Computed values

| crystal | symmetry | method | result |
|---|---|---|---|
| MgP$_2$Si | Pna2$_1$ | r2SCAN meta-GGA | electron density-of-states effective mass 1.8 m₀; conduction band effective density of states N$_c$ at 300 K 6e+19 cm⁻³; CB1–CB2 separation 0.00 eV; effective mass of holes 0.65 m₀; valence-band density-of-states effective mass 0.85 m₀; N$_v$ at 300 K 2e+19 cm⁻³ |
| RbCaPS4 | P21/m | r²SCAN+rVV10 | electron density-of-states effective mass 0.87 m₀; conduction band effective density of states N$_c$ at 300 K 2e+19 cm⁻³; CB1–CB2 separation 0.21 eV; effective mass of holes 1.6 m₀; valence-band density-of-states effective mass 4.0 m₀; N$_v$ at 300 K 2e+20 cm⁻³ |
| AsBaFMn | P4/nmm | r2SCAN meta-GGA | electron density-of-states effective mass 5.5 m₀; conduction band effective density of states N$_c$ at 300 K 3.3e+20 cm⁻³; energy offset of the next same-spin conduction band 0.00 eV; effective mass of holes 0.72 m₀; valence-band density-of-states effective mass 3.3 m₀; N$_v$ at 300 K 1.5e+20 cm⁻³ |
| GaO$_6$TaV | P4$_2$nm | r²SCAN+U | electron density-of-states effective mass 21 m₀; conduction band effective density of states N$_c$ at 300 K 2.4e+21 cm⁻³; energy offset of the next same-spin conduction band 0.09 eV; effective mass of holes 9.7 m₀; valence-band density-of-states effective mass 13 m₀; N$_v$ at 300 K 1.2e+21 cm⁻³ |
| FeGeOSe | Pca2$_1$ | r2SCAN meta-GGA | electron density-of-states effective mass 3.1 m₀; conduction band effective density of states N$_c$ at 300 K 1.4e+20 cm⁻³; energy offset of the next same-spin conduction band 0.05 eV; effective mass of holes 7.1 m₀; valence-band density-of-states effective mass 8.2 m₀; N$_v$ at 300 K 5.9e+20 cm⁻³ |
| Br$_6$H$_2$Pd | C2/c | r²SCAN+rVV10 | electron density-of-states effective mass 2.2 m₀; conduction band effective density of states N$_c$ at 300 K 8e+19 cm⁻³; CB1–CB2 separation 0.05 eV; effective mass of holes 3.0 m₀; valence-band density-of-states effective mass 3.5 m₀; N$_v$ at 300 K 1.6e+20 cm⁻³ |
| O$_7$Sn$_2$Sr$_3$ | I4/mmm | r2SCAN meta-GGA | electron density-of-states effective mass 0.35 m₀; conduction band effective density of states N$_c$ at 300 K 5.3e+18 cm⁻³; CB1–CB2 separation 2.05 eV; effective mass of holes 1.9 m₀; valence-band density-of-states effective mass 3.2 m₀; N$_v$ at 300 K 1.5e+20 cm⁻³ |
| I$_6$Na$_2$Zr | R$\bar{3}$ | r²SCAN+rVV10 | electron density-of-states effective mass 6.5 m₀; conduction band effective density of states N$_c$ at 300 K 4.1e+20 cm⁻³; CB1–CB2 separation 0.02 eV; effective mass of holes 0.83 m₀; valence-band density-of-states effective mass 1.1 m₀; N$_v$ at 300 K 2.7e+19 cm⁻³ |